First-principles data

monoclinic P21/c ZrO2 with 12.5% cation-site La doping and 3.12% of O sites vacant for charge compensation (polar-phase (001) in-plane lattice, ε∥ = +2%, this phase in its lowest-energy epitaxial orientation, single quasirandom Zr28La4O62 supercell) was studied in r2SCAN+rVV10, where its calculated density equals 5.845 g/cc and its effective polar phonon wavenumber equals 320 cm⁻¹. a 4-atom Ir cluster on bare α-MoO3(010) (unreacted with the surface) was studied in HSE06+D3(BJ)//r2SCAN+rVV10 (remark: the same calculation in r2SCAN+rVV10 missed its lab check; an atom lies within the surface; rests on an intact structure that is metastable against reacting with the surface; the program warned about an electronic state), where its energy of the heaped or upright form less the flat-lying form equals 0.04 eV.